{"formula": "Lu4Rh7Ge6", "sg": "#229", "case": "structure optimized with r2SCAN", "xc": "LAK + Boltzmann transport with a constant relaxation time", "remark": "the same calculation in r2SCAN missed its lab check on Hall coefficients for a constant mean free path; the mean Hall coefficient's sign depends on the scattering that is assumed", "ordinary low-field Hall coefficient RH at 295 K (negative for electrons) [×10⁻¹⁰ m³/C]": 0.398}
{"formula": "gas-phase dissociative electron attachment e⁻ + tBuNHNH2 → CH3C(CH2)(CH3)NHNH2⁻ + H", "case": "parent molecule: tert-butylhydrazine", "xc": "PBE0-D3(BJ)//ωB97X-D3(BJ)", "remark": "not checked against measurements", "thermodynamic threshold (T = 0 K) [eV]": 3.67}
{"formula": "tetragonal rutile VO2", "measured": "formation enthalpy -713 kJ/mol (tetragonal)", "xc": "RPBE//rev-vdW-DF2", "remark": "not checked against measurements; has imaginary modes; open d shells are described poorly without a U", "formation enthalpy [eV/atom]": -2.16}
{"formula": "otherwise bare Si(001)-2×1 with one As atom in the nearest like top site that isn't bonded to the site", "case": "reaction H* + H* → H2(g) (recombinative desorption) at the two atoms of one dimer (Si-H and Si-H), surface cell area 2.36 nm²", "xc": "HSE06-D3(BJ)//r2SCAN+rVV10", "remark": "not checked against measurements", "reaction energy including product desorption [eV]": 2.10, "reaction energy to the adsorbed products, before desorption [eV]": 2.01, "energy required to desorb the gaseous product [eV]": 0.09}
{"formula": "HfSi", "sg": "#62", "case": "Hf_Si–V_Si defect complex", "xc": "PBEsol + transition-state theory with r2SCAN vibrations", "remark": "the same calculation in r2SCAN missed its lab check on diffusion in compounds", "log10(D_defect,a / cm² s⁻¹) at 300 °C": -31.7}
{"formula": "oxidation of the Si-Si linkage in SiH(SiH3)F-SiH3 (a molecular model of silicon) in aqueous media with H2O2 as the oxidant", "case": "stepwise oxidative pathway, 1 M etchant, 3 added explicit waters", "xc": "LC-ωPBE-D3(BJ)/SMD//B3LYP-D4", "remark": "this method missed its lab check", "relative Gibbs energy of the pre-reactive complex (25 °C, separated reactants as zero) [kJ mol⁻¹]": 23.0, "free energy ΔG of the reaction intermediate referenced to infinitely separated reactants (adduct, 25 °C) [kJ mol⁻¹]": 41.0, "ΔG(25 °C) for separated reactants → TS2 (Si–Si and O–O cleavage with Si–O formation and H transfer) [kJ mol⁻¹]": 88.3, "G_rel of the product complex (25 °C, reference: infinitely separated reactants) [kJ mol⁻¹]": -492.2}
{"formula": "alpha-Ti", "case": "boron interstitial migration, path: the lowest for long-range travel within one plane", "xc": "PBEsol", "remark": "this method missed its lab check", "ΔP_min, lowest principal value of the transition-state elastic dipole tensor less the orientational average of the ground-state one (P > 0 for expansion) [eV]": -11.9, "intermediate principal value of the saddle-point elastic dipole tensor relative to the orientation-averaged ground state (positive = expansive) [eV]": 2.9, "largest principal value of the saddle-point elastic dipole tensor relative to the orientationally averaged ground-state dipole tensor (positive for lattice expansion) [eV]": 4.6}
{"formula": "Zr5AgPb3", "sg": "#193", "case": "structure optimized with r2SCAN", "xc": "r2SCAN + Boltzmann transport with a constant relaxation time", "remark": "this method missed its lab check on Hall coefficients for a constant mean free path; the mean Hall coefficient's sign depends on the scattering that is assumed; so anisotropic that a polycrystal's value can lie far from the mean", "ordinary RH (B ∥ a, B → 0, 295 K) [×10⁻¹⁰ m³/C]": -5.72, "normal Hall coefficient at 295 K in a weak magnetic field parallel to c (negative for n-type conduction) [×10⁻¹⁰ m³/C]": 7.47, "orientationally averaged weak-field ordinary Hall coefficient at 295 K [×10⁻¹⁰ m³/C]": -1.32}
{"formula": "monoclinic HfO2", "sg": "P21/c", "case": "interstitial Rh, charge +3, atom: O with 1 Rh at 2.02 Å and 3 Hf at 2.13 to 2.22 Å, 2.0 Å from the defect", "xc": "PBEsol ΔSCF on r2SCAN geometries", "remark": "such values missed their lab check", "O 1s BE shift referenced to the same crystallographic site in the pristine host [eV]": 1.37, "O 1s BE shift referenced to the mean over O sites in the pristine host [eV]": 1.13}
{"formula": "clean Mo(110) surface", "case": "C atom (in C2H6Al; bonded to 3 H and Al) of reacted AlMe2Cl (split into C2H6Al (on Mo) and Cl (on Mo)), coverage = 0.89/nm2", "xc": "RPBE ΔSCF on r2SCAN+rVV10 geometries", "remark": "not checked against measurements; other products may be lower", "C 1s binding energy shift relative to C bonded to 3 H and Al in gas-phase AlMe2Cl, with the work function of the adsorbate-free surface added [eV]": -2.09}
{"formula": "reaction PH3(g) + e⁻ → PH2⁺(g) + H⁻(g) + e⁻", "xc": "B2GP-PLYP-D3(BJ)//ωB97X-D3(BJ)", "remark": "not checked against measurements", "thermodynamic threshold (T = 0 K) [eV]": 12.67}
{"formula": "amorphous InGaZnO4 (cooled at 3 K/ps)", "case": "O atom (bonded to 1 In, 1 Ga and 2 Zn at 1.83 to 2.31 Å), defect-free, quenched sample 7", "xc": "r2SCAN", "remark": "such values missed their lab check; a learned potential made the glass", "oxygen-17 quadrupolar coupling C_Q [MHz]": 3.01, "electric field gradient asymmetry parameter": 0.34}
{"formula": "polar orthorhombic (Pca21) ZrO2 with La on 3.12% of the cation sites, Y on 3.12% of the cation sites and compensating vacancies on 1.56% of the O sites", "case": "stress-free, one quasi-random Zr30LaYO63 cell, single domain, axis 1 the long one and 3 along the polarization as counted from fluorite", "xc": "r2SCAN", "remark": "not checked against measurements", "d33 [pm/V]": -2.2, "d31 [pm/V]": -3.0, "d32 [pm/V]": -3.7, "d15 [pm/V]": -3.8, "d24 [pm/V]": 8.3, "effective thin-film piezoelectric constant d33,f, clamped in plane, along c [pm/V]": -4.24}
{"formula": "isolated W adatom on Cl-passivated Si(111) with one Cl per top-layer Si atom", "xc": "PBEsol", "remark": "the same calculation in r2SCAN+rVV10 missed its lab check on metal adatoms", "Eb of the adatom relative to the free atom (negative = bound) [eV]": -5.518}
{"formula": "HCOOH(a) → HCO(a) + OH(a) on the iridium (211) surface", "xc": "harmonic transition-state theory on rev-vdW-DF2", "remark": "this method missed its lab check on barriers", "base-10 logarithm of the forward reaction rate constant in s⁻¹ at 200 °C": 7.0, "base-10 logarithm of the forward reaction rate constant in s⁻¹ at 300 °C": 7.8, "base-10 logarithm of the forward reaction rate constant in s⁻¹ at 400 °C": 8.4, "log10 of the reverse rate coefficient in s⁻¹ per surface site at 300 °C, for unit coverages of the reacting species": 0.1, "log10 of the probability of reaction per surface impingement from the gas at 300 °C": -0.1}
{"formula": "amorphous indium gallium zinc oxide with an atomic ratio of In:Ga:Zn = 3:1:1", "case": "In atom (bonded to 6 O; 3.60 Å from the defect) at an O vacancy (charge +2; the missing O was bonded to 2 In and 2 Zn; nearest metals Zn at 2.2 Å, In at 2.4 Å, In at 2.5 Å, Zn at 2.7 Å and Ga at 3.4 Å)", "xc": "r2SCAN", "remark": "such values missed their lab check, which had only other elements; a learned potential made the glass", "C_Q(¹¹⁵In) [MHz]": -113, "electric field gradient asymmetry parameter": 0.40}
{"formula": "gas-phase dissociation NiCpF → NiCp + F", "xc": "r2SCAN-D4//ωB97X-D3(BJ)", "remark": "not checked against measurements", "BDE(0 K) [eV]": 5.53}
{"formula": "wurtzite AlN", "sg": "#186", "case": "tungsten-on-aluminum substitution, charge state +3", "xc": "r2SCAN + T-matrix", "remark": "not checked against measurements; the defect's scattering is probably a little low; a weak resonance can come from the cell's size", "ν_res for phonon scattering [THz]": 3.4}
{"formula": "the aqueous cleavage of the Si-N bond of Si(OSiH3)(NH2)2-NHSiH3 (a cluster model of silicon oxynitride) by water (helped by H3PO4)", "case": "3 further explicit waters, etchant at 1 mol/L, associative path", "xc": "ωB97M-V/SMD//B3LYP-D4", "remark": "this method missed its lab check", "electronic energy of the seventh transition state relative to the separated reactants (H transfer) [kJ/mol]": -89.3, "electronic energy of the seventh intermediate relative to the separated reactants (adduct) [kJ/mol]": -97.7, "electronic energy of the eighth transition state relative to the separated reactants (Si-N breaks) [kJ/mol]": -72.8, "electronic energy change from the isolated reactants to the product complex [kJ mol⁻¹]": -158.8}
{"formula": "gas-phase dissociative electron attachment e⁻ + SiEt(NMe2)2 → SiEt(NMe2) + NMe2⁻", "xc": "B2GP-PLYP-D3(BJ)//ωB97X-D3(BJ)", "remark": "not checked against measurements", "thermodynamic threshold (T = 0 K) [eV]": 1.82}
{"formula": "amorphous ternary oxide containing indium and gallium in a mole ratio of 1 to 1", "case": "O atom (neighbours Ga at 1.87 Å (which has 5 O), Ga at 1.89 Å (5 O), In at 2.07 Å (5 O); 3.64 Å from the defect) at an O vacancy (charge +2; the missing O was bonded to 3 In; nearest metals In at 1.9 Å, In at 2.3 Å, In at 2.4 Å, In at 3.1 Å and Ga at 3.2 Å)", "xc": "r2SCAN with a full core hole", "remark": "such values missed their lab check; a learned potential made the glass", "change in oxygen K-edge X-ray absorption onset energy from that of the same atom without the defect [eV]": -0.81, "O K-edge XAS spectral centroid relative to that of the same atom in the absence of the defect [eV]": 0.34}
{"formula": "alpha-quartz SiO2", "sg": "#154", "case": "interstitial hydrogen atom next to an oxygen vacancy, charge 0, spin 1/2, about C1 symmetry, nucleus: Si with 3 O at 1.62 to 1.64 Å, with the most spin", "xc": "DD-PBE0 on HSE06 geometries", "remark": "this charge is never the stable one; the isotropic part lacks core polarization", "isotropic hyperfine constant a(²⁹Si) [MHz]": -1190, "²⁹Si anisotropic HFCC A_aniso (A∥ = A_iso + 2A_aniso) [MHz]": -61.2}
{"formula": "beta-Si3N4", "sg": "#176", "case": "nitrogen vacancy next to a germanium-on-silicon substitution, N site with Si coordination number 3 and average bond distance 1.73 Å, supercell moment 0 μB for charge +3, 1 μB for charge +2", "xc": "r2SCAN", "remark": "one charge is never the lowest (negative U); one charge would lose its carrier to a band; from an extrapolated curve; such values missed their lab check", "E(q = +3, Req of q = +2) − E(q = +3, Req of q = +3) [eV]": 1.35}
{"formula": "SiHCH3* on Si-terminated TaSi2(10-12)", "xc": "rev-vdW-DF2", "remark": "the surface itself rearranges", "minimum Si-Si bond length between adsorbate and surface [angstrom]": 2.43, "shortest Si-Ta distance (adsorbate Si, surface Ta) [angstrom]": 2.60, "shortest H-Ta distance (adsorbate H, surface Ta) [angstrom]": 1.96, "adsorbate C–H bond length [angstrom]": 1.10, "adsorbate C–Si bond length [angstrom]": 1.88, "adsorbate Si–H bond length [angstrom]": 1.62}